First-principles data

DFT-PBEsol predicts that molybdenum mononitride in P6<sub>3</sub>/mmc, #194 has a density of states within about 0.4 eV of the Fermi energy of 0.402 states/eV per atom.

DFT-PBEsol predicts that a neutral C vacancy in α-tungsten carbide (36-atom cell) (remark: doubtful) has a density of states within about 0.4 eV of the Fermi energy of 0.209 states/eV per atom.

PET-OMAD-S (machine-learned potential) gives Al<sub>8</sub>Sb<sub>3</sub>As<sub>3</sub>Bi<sub>2</sub> in Fmm2, #42 an enthalpy of formation of -0.15 eV atom⁻¹.

PBE+D3(BJ) predicts that PdNb<sub>2</sub>O<sub>3</sub>S<sub>3</sub> in Cm, #8 has a density of states within about 0.4 eV of the Fermi energy of 0.128 states/eV per atom.

DFT-r2SCAN predicts that Sc on the Nb site (site 1 of 2) in Nb<sub>3</sub>W<sub>3</sub>C<sub>5</sub> in Cm, #8 (16.7% Sc) has a density of states within about 0.4 eV of the Fermi energy of 0.342 states/eV per atom.

PBE0 predicts that P-gold monobromide (under +1.2% of biaxial strain in the (001) plane) has a calculated largest energy gap near the Fermi level of 3.365 eV and a calculated gap between the highest occupied and lowest unoccupied levels of 3.365 eV.

PBE+D3(BJ) gives a 2D slab of InGaSSe in R3m, #160 (3 layers) (remark: doubtful) an EA of 4.79 eV.

PBE+D3(BJ) gives a 2D slab of CuClBr in Cm, #8 (3 layers) a density of states within about 0.2 eV of the Fermi energy of 0.779 states/eV per atom.

PBE0 gives KSnP in P6<sub>3</sub>mc, #186 a calculated largest energy gap near the Fermi level of 2.143 eV and a calculated gap between the highest occupied and lowest unoccupied levels of 2.143 eV.

DFT-r2SCAN predicts that Al<sub>2</sub>PO<sub>5</sub> in P-1, #2 has a calculated E<sub>gap</sub> of 4.20 eV.

PET-OMat-S (machine-learned potential) gives a (10-10)-oriented surface of PtPdSi in P-62m, #189 (22.4 Å film) a surface energy per unit area of 1.50 J/m^2.

DFT-PBEsol gives a (11-20)-oriented surface of Al<sub>2</sub>CTe in R3m, #160 (7.3 Å film) a calculated direct band gap of 0.865 eV.

PBE+D3(BJ) predicts that the (001) surface of Au4Ag in Immm (22.1 Å film) has a density of states within about 0.2 eV of the Fermi energy of 0.273 states/eV per atom.

DFT-PBEsol gives the (100) surface of ThCo2As2 in P4/nmm (8.3 Å film) a density of states within about 0.2 eV of the Fermi energy of 0.726 states/eV per atom, a near-E<sub>F</sub> spin polarization of 9.34 % and a maximum spin magnetic moment on a single atom of 0.512 Bohr magnetons.

DFT-r2SCAN predicts that a (010)-oriented surface of TaAl in Cmmm, #65 (14.8 Å film) has a workfunction of 4.07 eV.

PET-OMat-S (machine-learned potential) gives a (10-10)-oriented surface of omega-phase titanium (12.9 Å film) a surface energy per unit area of 1.96 J/m^2. Experiment gives Ti (P63/mmc) a mean surface energy of 1.7 J/m².